crystal  symmetry  lab value  method  phonon contribution to the basal-plane electrical resistivity at 300 K [μΩ-cm]  phonon contribution to the c-axis resistivity at 300 K [μΩ-cm]  electron-phonon mass enhancement parameter λ  electron mean free path at 300 K [nm]
ordered Ti₁.₅Zr₁.₅Au  R32, no. 155  -  r2SCAN  49.02  49.47  0.467  3.533
AlZn  I41/amd  -  PBEsol  3.551  4.147  0.458  16.81
CuLiZn₂  Immm, no. 71  -  PBEsol  4.441  4.520  0.330  17.89
NSY₂  P6₃/mmc, no. 194  -  r2SCAN  29.35  140.7  0.554  4.684
CZr₂  P4₂/mnm, no. 136  -  r2SCAN  29.87  23.48  0.368  5.254
Lu₂SbTe  R3m, no. 160  -  r2SCAN  58.21  243.6  0.584  3.339
Mg2Y2Au2AgZn  P-4m2  -  r2SCAN  28.40  28.55  0.648  4.633
LaPRh  I4₁md, no. 109  electron–phonon coupling constant 0.52  r2SCAN  66.18  90.32  0.602  2.970